Computed values

| Crystal | Symmetry | Method | Result |
|---|---|---|---|
| tetragonal Ho₄RuBr₅ | P4₂/nnm, no. 134 | r2SCAN+rVV10 | mean Bader basin volume (Ho) 17.5 Å³; mean Bader basin volume (Ru) 31.3 Å³; mean Bader basin volume (Br) 35.7 Å³ |
| NaCo5S8 | C2/m | DFT (r2SCAN) | mean Bader basin volume (Na) 10.9 Å³; mean Bader basin volume (Co) 9.1 Å³; mean Bader basin volume (S) 20.6 Å³ |
| hexagonal K₂Ag | P6/mmm, no. 191 | DFT (r2SCAN) | mean Bader basin volume (K) 26.6 Å³; mean Bader basin volume (Ag) 60.5 Å³ |
| RbY2CuTe4 | Cmcm | r2SCAN+rVV10 | mean Bader basin volume (Rb) 26.9 Å³; mean Bader basin volume (Y) 16.6 Å³; mean Bader basin volume (Cu) 16.2 Å³; mean Bader basin volume (Te) 44.3 Å³ |
| YFe6In6 | Immm | DFT (r2SCAN) | mean Bader basin volume (Y) 15.9 Å³; mean Bader basin volume (Fe) 14.5 Å³; mean Bader basin volume (In) 20.9 Å³ |
| monoclinic Na₃Ca₂AuO₆ | C2/m, no. 12 | DFT (r2SCAN) | mean Bader basin volume (Na) 8.4 Å³; mean Bader basin volume (Ca) 11.4 Å³; mean Bader basin volume (Au) 12.7 Å³; mean Bader basin volume (O) 15.5 Å³ |
| tetragonal Ba₂GaO₃F | P4/nmm, no. 129 | DFT (r2SCAN) | mean Bader basin volume (Ba) 22.8 Å³; mean Bader basin volume (Ga) 7.9 Å³; mean Bader basin volume (O) 13.4 Å³; mean Bader basin volume (F) 16.0 Å³ |
| tetragonal La₂Ag | I4/mcm, no. 140 | DFT (r2SCAN) | mean Bader basin volume (La) 31.9 Å³; mean Bader basin volume (Ag) 28.3 Å³ |